DFT results

crystal & system & functional & remark & ETS − EIS, with the adsorbed reactant as initial state [eV] \\
\hline
CH3CH2I(ads) → CH3CHI(ads) + H(ads) on Ru(0001) with 1.3 nm⁻² of preadsorbed 1,5-cyclooctadiene & 1.59 nm² cell, cod: 1,5-cyclooctadiene & rev-vdW-DF2 & this method missed its lab check on clean surfaces' barriers; a lower path, on which other bonds change too, may exist; a reactant or product has no intact minimum; further bonds break past the saddle & 0.85 \\
cod dissociation from adsorbed IrO(cod) on Ir(100) & cod: 1,5-cyclooctadiene & optB88-vdW//rev-vdW-DF2 & the same calculation in rev-vdW-DF2 missed its lab check; further bonds break past the saddle & 2.32 \\
reaction Rh(EtCp)(cod)* → Rh(cyclo[C(CHCH3)CHCHCHCH])(cod)* + H* on Rh(211) precovered with 11.2 H per nm² & 1.78 nm² cell, cod: 1,5-cyclooctadiene & r2SCAN+rVV10//rev-vdW-DF2 & the same calculation in rev-vdW-DF2 missed its lab check on clean surfaces' barriers; an adsorbate's ring lies on the surface, and has nearly left its metal; the slab's lower magnetic state isn't used & 0.65 \\